Computed values

r²SCAN predicts that a C dangling bond (backed by three Si, a C adatom over a second-layer C) with N in place of the C near the interface of SiO2 on the polar faces of 4H-SiC (0.4 Å into the amorphous SiO2 from interface 1, the Si face, (0001), of 4H-SiC against SiO2) (remark: one site in one model; the same calculation in HSE06 missed its lab check) has an E(+2/+1) − E$_V$ in terms of the 4H-SiC valence band edge of 0.19 eV.